Simulation summary

We ran r²SCAN+rVV10 on Sb2Se3(100) covered by PdS2(001) and found that its work of separation is 0.29 J/m², its shortest distance across is 3.26 Å and its interface dipole is 0.07 eV.

When Ba2ZrS4(110) covered by hexagonal MoS2(0001) is calculated with r²SCAN+rVV10, the work of separation is 0.22 J/m², the shortest distance across is 3.01 Å and the interface dipole is 0.18 eV.